Ag2ClF (P4/mmm) | PBE | direction-averaged hole mass m_h (harmonic mean) 0.684 m_0 | VRH shear modulus G 5.88 GPa | modulus of elasticity (Hill average) 16.95 GPa | C11 51.02 GPa | C12 41.84 GPa